Computed values

formula & space group & theory & result \\
\hline
BaIn$_4$Ga & Cmcm & DFT-r2SCAN & ε′(633 nm) -17; imaginary part of the relative permittivity at 633 nm 23 \\
SrBi$_2$Al$_2$O$_7$ & R32 & DFT-r2SCAN & hole effective mass in the ab plane 17 m₀; hole effective mass along the c axis 8.3 m₀ \\